HSE12 run on monoclinic Zr2Ti2N3 (zirconium titanium nitride) (space group C2/m, No. 12) finished: calculated band gap = 0.00 eV
TASK run on Mg2GeO4 (space group R-3) finished: calculated band gap = 5.83 eV; vs experiment: Mg2GeO4 (spinel, Fd-3m): optical gap = 5.1 eV (film, spectroscopic ellipsometry)
HSEsol run on monoclinic VTeSe4 (space group C2/m, No. 12), nanosheet, 1 layer (remark: doubtful) finished: calculated band gap = 0.32 eV
HSEsol run on CsAlSe2 (space group C2/c), (001) surface, 11.1 Å film finished: calculated band gap = 3.44 eV
HSE run on SrAuAg (space group Pnma), (110) surface, 4.0 Å film finished: calculated band gap = 0.00 eV
PBEsol+DMFT run on hexagonal TaVSi (tantalum vanadium silicide) (space group P-62m, No. 189) finished: calculated band gap = 0.00 eV
PBE0 run on tetragonal Sn2SiGeO8 (space group I-4m2, No. 119) finished: calculated band gap = 4.41 eV
HSE run on Hf3ZrPd2 (space group P4mm), (110) surface, 9.3 Å film finished: calculated band gap = 0.00 eV
HSE12 run on orthorhombic Hf4Fe4Ir2Rh2Al3In (space group Fmm2, No. 42) finished: calculated band gap = 1.35 eV
r²SCAN run on rhombohedral Sn2AsTe (space group R3m, No. 160) finished: calculated band gap = 0.00 eV
r²SCAN+D3(BJ)-ATM run on trigonal Hg2ZnTe3 (mercury zinc telluride) (space group P3m1, No. 156), (11-20)-oriented surface, 6.7 Å film finished: calculated band gap = 1.32 eV
HSE run on rhombohedral ruthenium metal (11-20) surface (space group R-3m, No. 166), 4.0 Å film finished: calculated band gap = 0.00 eV; vs experiment: bulk Ru (hexagonal, P63/mmc): band gap = 0 eV (a metal, no gap)
DFT-LDA run on hexagonal intermetallic Ba4Rh2AuZn (11-20) surface (space group P-6m2, No. 187), 9.0 Å film finished: calculated band gap = 0.00 eV
HSE run on Pb8SeS5Te2 (space group Fmm2) (remark: doubtful: the cell's symmetry or starting geometry may have kept it from a lower structure) finished: calculated band gap = 0.98 eV
HSE run on tetragonal intermetallic Co4Pt5Zn (110) surface (space group P4/mmm, No. 123), 3.8 Å film finished: calculated band gap = 0.00 eV
HISS run on Ir5Rh4 (space group I4/mmm), (100) surface, 4.0 Å film finished: calculated band gap = 0.00 eV
GGA-PBEsol run on In3SbTe2 (space group Immm), (100) surface, 4.3 Å film finished: calculated band gap = 0.00 eV
HSE12s+SOC run on tetragonal Ga5P4Sb (100) surface (space group I-4, No. 82), 13.2 Å film finished: calculated band gap = 1.65 eV
HSE run on cubic KNa2Sb (potassium sodium antimonide) (space group Fm-3m, No. 225), (110)-oriented surface, 10.9 Å film finished: calculated band gap = 0.99 eV; vs experiment: KNa2Sb (cubic, AlCu2Mn type, Fm-3m): band gap = 1.0 eV (p-type)
HISS run on SrSn2Te3 (space group C2/m) finished: calculated band gap = 1.11 eV
AM05 run on Pd7SnP2 (space group Fmmm), (110) surface, 5.9 Å film finished: calculated band gap = 0.00 eV
WC run on rhombohedral La3In3Sc2O12 (lanthanum indium scandium oxide) (space group R3, No. 146) finished: calculated band gap = 2.40 eV
SG4 run on tetragonal intermetallic Zr5Zn (110) surface (space group P4/mmm, No. 123), 8.9 Å film finished: calculated band gap = 0.00 eV
HISS+SOC run on monoclinic Y5TiN6 (yttrium titanium nitride) (space group C2/m, No. 12), (010)-oriented surface, 10.1 Å film finished: calculated band gap = 0.00 eV